DFT results

Nb7ZrN8 (space group C2/m), +1% equibiaxial strain in (010) / GGA-PBE / longest center-to-vertex distance in the N coordination polyhedron 2.383 Å / perpendicular strain ε⊥ along the (010) normal -0.781 %
VZrN2 (space group P-6m2) / PET-OMat-S (machine-learned potential) / frequency of the lowest Γ-point optical mode (negative values denote imaginary frequencies) 180.9 1/cm
Ca2Sr2As2O (space group Cmm2), -1% equibiaxial strain in (100) / r²SCAN / length of lattice vector a 6.676 Å / b-axis lattice constant 15.75 Å / c-axis length 6.615 Å / calculated density 4.023 g cm⁻³ / mean distance to the closest neighbouring atom 2.632 Å / d_min(Sr–first shell) 2.416 Å
WTa5C6 (space group Cmmm), -1% [001] uniaxial strain / PET-OMAD-S (machine-learned potential) / volume per atom 10.8 Å^3/atom